DFT results

Formula  Space group  System  Functional  Remark  Result
hexagonal TaNbN2  P-6m2, #187  (11-20) face, 5.9 Å slab  DFT (PBE)  -  surface formation energy 2.9 J/m2
hexagonal CoPd  P-6m2, #187  (11-20) face, 6.6 Å slab  DFT (PBEsol)  -  mean NN distance 2.421 Å; extent of the slab's atomic coordinates along the surface normal 5.429 Å; minimum interatomic distance 2.292 Å
monoclinic AlInB2N4  Cm, #8  -  r2SCAN meta-GGA  -  electron effective mass m* 0.32 m_0
orthorhombic GeS  -  isolated sheet, 2-layer  rev-vdW-DF2  -  mean NN distance 2.432 Å; thickness between the outermost atoms 7.858 Å; average layer-to-layer distance 5.240 Å
rhombohedral Hf4C3N  R-3m, #166  neutral V_C defect (site 1 of 2), supercell of 32 atoms  DFT (PBE)  -  near-Fermi-level density of states (DOS, window half-width ≈ 0.4 eV) 0.201 states/eV per atom
tetragonal HfTi2N2O  I4mm, #107  (110) face, 4.3 Å slab  DFT (PBE)  -  work function 2.3 eV
hexagonal Ge3Si  P6_3mc, #186  neutral V_Ge defect (next to 1 Ge and 3 Si), supercell of 32 atoms  DFT-LDA  -  mean outward relaxation of the nearest neighbours around the defect -0.601 Å; largest displacement magnitude among host-lattice atoms 2.244 Å
trigonal Hf2TaC3  P-3m1, #164  neutral V_C defect (next to 3 Hf and 3 Ta), supercell of 24 atoms  DFT (PBEsol)  -  mean outward relaxation of the nearest neighbours around the defect 0.067 Å; largest displacement magnitude among host-lattice atoms 0.083 Å
rhombohedral NbMn  R-3m, #166  (10-10) face, 5.2 Å slab  DFT (PBE)  doubtful  work function 4.4 eV
tetragonal Bi2O2Te  I4/mmm, #139  -  DFT (PBEsol)  -  density of states at the Fermi level 0.038 states/eV per atom
trigonal CrMo3C2N2  P-3m1, #164  O_N defect, 1/8 substitution  r2SCAN meta-GGA  doubtful  cell parameter a 2.853 Å; unit-cell edge length c 11.09 Å; mean dopant-site bond length (CN = 6) 2.258 Å; change in cell volume per atom 0.503 %
orthorhombic HfZr2AlC4  Pmmm, #47  neutral Zr_Hf defect, supercell of 32 atoms  r2SCAN meta-GGA  -  mean outward relaxation of the nearest neighbours around the defect 0.020 Å; largest displacement magnitude among host-lattice atoms 0.022 Å
tetragonal PbTiO3  -  neutral V_O defect (1-fold site), 30-atom cell, chemical potentials of the pure elements  r2SCAN meta-GGA  -  ΔEf 5.5 eV
monoclinic Pb5S2Se3  C2/m, #12  -  HSE06@PBE  -  calculated largest energy gap near the Fermi level 0.724 eV; calculated electronic gap between occupied and empty levels 0.724 eV
AlGa2B3N3As3  P-62m  -  r²SCAN+rVV10  doubtful: the cell and its end members may not have kept one structure  enthalpy of mixing ΔH_mix from the P-6m2 end members GaBNAs and AlBNAs -1.926 meV/atom
GeSc2Se2Te2  Imm2  (100) surface, 8.4 Å film  DFT (PBE)  doubtful: it includes the strain energy of another functional's geometry  surface formation energy 0.2 J/m2